Simulation summary

A neutral Ta interstitial in MoTaS2Se2 (space group P-6m2) (24-atom cell, from the pure elements) was studied in PET-OMAD-S (machine-learned potential) (remark: doubtful: it includes the strain energy of another functional's geometry), where its formation energy E_f equals 0.64 eV.